Computed values

[r2SCAN] YCoB4 in #139: R at λ = 450 nm = 43 %, R at λ = 550 nm = 50 %, R at λ = 633 nm = 53 %, R at λ = 650 nm = 52 %
[r2SCAN] CaRu2Ge2 in #70: R at λ = 450 nm = 45 %, R at λ = 550 nm = 42 %, R at λ = 633 nm = 41 %, R at λ = 650 nm = 41 %